Computed values

When CaCu2SiS4 [I-42m] is calculated with DFT (r2SCAN), the volume is 19.6 Å³/atom. We ran hybrid DFT (HSE06) on YRhCoP2 [I-4m2] (on the lattice of CaRhCoP2) and found that its lowest optical phonon at the zone centre (negative if imaginary) is 114.8 cm⁻¹.